Simulation summary

PBEsol on r²SCAN geometries predicts that K impurity in titanium diboride (TiB₂) (P6/mmm, No. 191) (rich limits from the elemental reference phases or the onset of spontaneous vacancy formation, neglecting secondary compound phases) (remark: the same calculation in r2SCAN missed its lab check; may not be converged with the cell's size; this route is in doubt) has an equilibrium activation energy Q for diffusion via Ti vacancies in the Ti-rich limit, measured from its lowest-energy site of 11.02 eV and an equilibrium activation energy for diffusion by the Ti vacancy mechanism, relative to its most stable site (B-rich limit) of 7.63 eV.